Simulation summary

Crystal	System	Theory	Remark	Log10 of an upper bound on the high-pressure rate constant in s⁻¹ (200 °C)	Log10 of an upper bound on the high-pressure rate constant in s⁻¹ (300 °C)	Log10 of an upper bound on the high-pressure rate constant in s⁻¹ (400 °C)
gas-phase reaction Cu(acac)(C2Me2) → Cu(acac) + butyne	C2Me2: 2-butyne, acac: acetylacetonato, butyne: 2-butyne	a collision-limit estimate on ωB97M(2)//PBE0-D3(BJ)	not checked against measurements	-0.4	3.0	5.3
gas-phase reaction In(tBu)Cl2 → InCl2 + tBu	-	a collision-limit estimate on r²SCAN-D4//PBE0-D3(BJ)	not checked against measurements	-1.4	2.3	4.8
gas-phase reaction Ti(CF3)Cl3 → TiCl3 + CF3	-	a collision-limit estimate on CCSD(T)//PBE0-D3(BJ)	not checked against measurements	-3.0	0.9	3.5
gas-phase reaction SiF3(NEtMe) → SiF2(NEtMe) + F	-	a collision-limit estimate on PBE0-D3(BJ)	not checked against measurements	-54.2	-41.6	-32.8
gas-phase reaction CuCl(N2) → CuCl + N2	-	a collision-limit estimate on PBE0-D3(BJ)	not checked against measurements	5.2	7.3	8.7
gas-phase reaction TiBr2 → TiBr + Br	-	a collision-limit estimate on ωB97M-V//PBE0-D3(BJ)	not checked against measurements	-29.3	-21.4	-15.8
gas-phase reaction AsMe2(NiPr2) → AsMe2 + NiPr2	-	a collision-limit estimate on PBE0-D3(BJ)	not checked against measurements	-4.1	0.1	3.0
gas-phase reaction ZrCl4(NH2Me) → ZrCl4 + MeNH2	-	a collision-limit estimate on ωB97M-V//PBE0-D3(BJ)	not checked against measurements	6.0	8.0	9.4
gas-phase reaction As(SiMe3)3 → As(SiMe3)2 + SiMe3	-	a collision-limit estimate on ωB97M-V//PBE0-D3(BJ)	not checked against measurements	-13.2	-7.3	-3.2
gas-phase reaction Co(acac)3 → Co(acac)2 + acac	acac: acetylacetonato	a collision-limit estimate on ωB97M-V//PBE0-D3(BJ)	not checked against measurements; the functionals disagree widely	3.7	7.2	9.6
the gas-phase reaction SnCl2(thf) → SnCl2 + THF	thf: tetrahydrofuran	a collision-limit estimate on ωB97M-V//PBE0-D3(BJ)	not checked against measurements	9.0	10.6	11.8
gas-phase reaction Ni(CO)3(OH2) → Ni(CO)3 + H2O	-	a collision-limit estimate on ωB97M(2)//PBE0-D3(BJ)	not checked against measurements	10.7	11.7	12.3
gas-phase reaction Y(C5Me5)3 → Y(C5Me5)2 + C5Me5	-	a collision-limit estimate on PBE0-D3(BJ)	not checked against measurements	1.8	5.7	8.3
gas-phase reaction Sn(NMe2)4 → Sn(NMe2)3 + NMe2	-	a collision-limit estimate on CCSD(T)//PBE0-D3(BJ)	not checked against measurements	-6.3	-1.6	1.7
gas-phase reaction MoO2Br2 → MoO2Br + Br	-	a collision-limit estimate on r²SCAN-D4//PBE0-D3(BJ)	not checked against measurements	-23.1	-16.0	-11.1
gas-phase reaction CoCp(CO)(SMe2) → CoCp(SMe2) + CO	-	a collision-limit estimate on ωB97M(2)//PBE0-D3(BJ)	not checked against measurements; far from the other functionals; a ground state's spin is unsure	-12.8	-7.1	-3.2
gas-phase reaction Pd(Me-amd)2 → Pd(Me-amd) + Me-amd	Me-amd: N,N'-dimethylacetamidinato	a collision-limit estimate on r²SCAN-D4//PBE0-D3(BJ)	not checked against measurements	-15.7	-9.1	-4.5
the gas-phase reaction [Al(NH2)3]2 → 2 Al(NH2)3	-	a collision-limit estimate on CCSD(T)//PBE0-D3(BJ)	not checked against measurements; a structure keeps a stray imaginary mode	-4.7	-0.6	2.3
gas-phase reaction RuCp(SiH3)(CO)2 → RuCp(SiH3)(CO) + CO	-	a collision-limit estimate on ωB97M(2)//PBE0-D3(BJ)	not checked against measurements	-1.8	1.7	4.2
gas-phase reaction SiMe3(OSiH3) → SiMe2(OSiH3) + Me	-	a collision-limit estimate on PBE0-D3(BJ)	not checked against measurements	-23.0	-15.7	-10.6
gas-phase reaction NbF4(hmds) → NbF4 + hmds	hmds: bis(trimethylsilyl)amido	a collision-limit estimate on PBE0-D3(BJ)	not checked against measurements	-19.2	-12.1	-7.2
gas-phase reaction AgCl(SMe2) → AgCl + Me2S	-	a collision-limit estimate on ωB97M(2)//PBE0-D3(BJ)	not checked against measurements	2.6	5.1	6.9
the gas-phase reaction Zn(vinyl)2 → Zn(vinyl) + vinyl	-	a collision-limit estimate on r²SCAN-D4//PBE0-D3(BJ)	not checked against measurements	-16.2	-10.1	-5.8
gas-phase reaction [Cd(NMe2)2]2 → 2 Cd(NMe2)2	-	a collision-limit estimate on ωB97M-V//PBE0-D3(BJ)	not checked against measurements	4.3	7.0	8.8